Calculated properties

r²SCAN-L predicts that a substitutional Sb impurity at the Te site (SbTe) (next to 4 Hg) in orthorhombic MgCd2Hg2Te5 (#22) (1 of 15 replaced) (remark: doubtful: it includes the strain energy of another functional's geometry) has an energy of substitution of 1.1 eV.
MACE-MPA-0 (machine-learned potential) gives a substitutional Zn impurity at the Sn site (ZnSn) in trigonal IrSn (#164) (1 of 18 replaced) an energy of substitution of 1.1 eV.
PBEsol predicts that a substitutional Mn impurity at the Ni site (MnNi) in rhombohedral MoNiAl10 (#148) (1 of 4 replaced) has an energy of substitution of -0.5 eV.
r2SCAN gives Pb substituting for Sn in Ga5AlSn (P4/mmm) (1 in 4) an energy of substitution of 0.0 eV.
mBEEF gives a substitutional Sn impurity at the Si site (SnSi) in orthorhombic BaSiO3 (#19) (1 of 8 replaced) (remark: doubtful: it includes the strain energy of another functional's geometry) an energy of substitution of 5.4 eV.
r2SCAN predicts that a substitutional K impurity at the Sr site (KSr) in cubic SrGd2O4 (#227) (1 of 4 replaced) (remark: doubtful: it includes the strain energy of another functional's geometry) has an energy of substitution of 4.7 eV.
r²SCAN+D4 gives a substitutional Ag impurity at the Hg site (AgHg) in trigonal HgZn3Se4 (#156) (1 of 4 replaced) an energy of substitution of 0.5 eV.
SOGGA11 predicts that a substitutional Ga impurity at the Pt site (GaPt) (6-fold site) in trigonal LaPt4Ni (#162) (1 of 24 replaced) (remark: doubtful: it includes the strain energy of another functional's geometry) has an energy of substitution of -0.8 eV.